First-principles data

According to PBEsol+SOC, BaAg2SiSe2Te2 (110) in Fmm2 (3.6 Å film) (remark: doubtful: it includes the strain energy of another functional's geometry) has a surface energy of 0.26 J/m².

According to r2SCAN meta-GGA, InAlAsSb (11-20) in R3m (6.5 Å film) has a surface energy of 0.57 J/m².

According to r2SCAN meta-GGA, the (10-10) surface of GaAl2C in P63/mmc (10.6 Å film) has a surface energy of 1.43 J/m².

At the DFT (PBEsol) level, RuNbO4 (110) in I41md (9.6 Å film) (remark: doubtful) shows a surface energy of 1.39 J/m².